Calculated properties

LiFeNbO4 (space group Imma), +2.4% uniaxial strain along [100] | DFT (LDA) | unit-cell parameter a: 5.946 Å | cell length b: 6.070 Å | lattice parameter c: 8.372 Å | crystallographic density D$_x$: 4.829 g cm⁻³ | nearest-neighbor distance averaged over all atoms: 1.986 Å | shortest bond length from Li to its first coordination sphere: 1.987 Å